With LDA, we obtain for a Hf<sub>2</sub>Ta<sub>3</sub>(110) slab in C2/m (8.8 Å film) a WF of 4.3 eV.
Calculations on a KFe<sub>2</sub>As<sub>2</sub>(101) slab in I4/mmm (3.6 Å film) with PBE yield a WF of 4.3 eV.
Calculations on a SrAg<sub>2</sub>(110) slab in Imma (10.1 Å film) with r2SCAN yield a WF of 3.1 eV.
With BLYP, we obtain for a HfTiN<sub>2</sub>(110) slab in P4/mmm (8.8 Å film) a WF of 2.1 eV.
With PBE, we obtain for the (100) surface of NbAsP in C2/m (16.1 Å film) a WF of 4.7 eV.
With PBEsol, we obtain for a Sr<sub>4</sub>BiSb(100) slab in I4mm (7.5 Å film) a WF of 2.7 eV.
Calculations on the (010) surface of Lu2InAl2As in Amm2 (4.2 Å film) with PBE+D3 yield a WF of 3.7 eV.
Calculations on a PtNiGeSi(010) slab in P2<sub>1</sub>/m (3.5 Å film) with PBEsol (remark: doubtful) yield a WF of 4.6 eV.